[Fe(C3H7NO2)(OH)(H2O)4]²⁺(aq), octahedral, sextet, ligand bound by 1 carboxyl O, protonated at amine N; ligand, in any protonation state: L-alaninate
functional: B3LYP-D4/C-PCM with no outer waters
Fe–O(carboxyl) distance: 2.053 Å
Fe–OH distance: 1.836 Å
shortest Fe–OH2 bond length: 2.079 Å
longest Fe–OH2 bond length: 2.126 Å

[Fe(CH2O2)(OH)(H2O)4]²⁺(aq), octahedral, sextet, ligand bound by 1 carboxyl O, protonated at carboxyl O; ligand, in any protonation state: formate
functional: B3LYP-D4/C-PCM with no outer waters
Fe–O(carboxyl) distance: 2.071 Å
Fe–OH distance: 1.866 Å
shortest Fe–OH2 bond length: 2.073 Å
longest Fe–OH2 bond length: 2.108 Å